{"formula": "gas-phase dissociation TeMe → Te + CH3", "xc": "PBE0-D3(BJ)//ωB97X-D3(BJ)", "remark": "not checked against measurements", "0 K bond dissociation energy [eV]": 2.29}
{"formula": "bond scission in a free Co(CO)2(NO) molecule to form Co(CO)(NO) and CO", "xc": "ωB97M-V//ωB97X-D3(BJ)", "remark": "not checked against measurements; unsure, as CCSD(T) disagrees; spin-contaminated", "0 K bond dissociation energy [eV]": 1.21}
{"formula": "gas-phase dissociation ZnMe(NEt2) → Zn(NEt2) + CH3", "xc": "ωB97M-V//ωB97X-D3(BJ)", "remark": "not checked against measurements", "0 K bond dissociation energy [eV]": 3.31}
{"formula": "gas-phase bond fission of ZrOBr yielding ZrBr + O", "xc": "PBE0-D3(BJ)//ωB97X-D3(BJ)", "remark": "not checked against measurements; a ground state's spin is unsure", "0 K bond dissociation energy [eV]": 7.63}
{"formula": "gas-phase dissociation Mo(C2Me2)(CO)4 → Mo(C2Me2)(CO)3 + CO", "case": "C2Me2: 2-butyne", "xc": "r2SCAN-D4//ωB97X-D3(BJ)", "remark": "not checked against measurements", "0 K bond dissociation energy [eV]": 1.78}
{"formula": "gas-phase dissociation TeH(NEtMe) → TeH + NEtMe", "xc": "CCSD(T)//ωB97X-D3(BJ)", "remark": "not checked against measurements", "0 K bond dissociation energy [eV]": 1.69}
{"formula": "gas-phase dissociation SiH2(OMe) → SiH(OMe) + H", "xc": "ωB97M-V//ωB97X-D3(BJ)", "remark": "not checked against measurements", "0 K bond dissociation energy [eV]": 2.17}
{"formula": "the gas-phase dissociation Si(iPr)Cl2 → Si(iPr)Cl + Cl", "xc": "r2SCAN-D4//ωB97X-D3(BJ)", "remark": "not checked against measurements", "0 K bond dissociation energy [eV]": 3.74}
{"formula": "the gas-phase dissociation FeF3 → FeF2 + F", "xc": "PBE0-D3(BJ)//ωB97X-D3(BJ)", "remark": "not checked against measurements", "0 K bond dissociation energy [eV]": 3.44}
{"formula": "gas-phase bond fission of InH2(PH3) yielding InH(PH3) + H", "xc": "CCSD(T)//ωB97X-D3(BJ)", "remark": "not checked against measurements", "0 K bond dissociation energy [eV]": 1.53}
{"formula": "gas-phase dissociation GeMe(OMe)3 → GeMe(OMe)2 + OCH3", "xc": "B2GP-PLYP-D3(BJ)//ωB97X-D3(BJ)", "remark": "not checked against measurements", "0 K bond dissociation energy [eV]": 4.01}
{"formula": "gas-phase bond fission of CHF2Br yielding CHFBr + F", "xc": "PBE0-D3(BJ)//ωB97X-D3(BJ)", "remark": "not checked against measurements", "0 K bond dissociation energy [eV]": 4.90}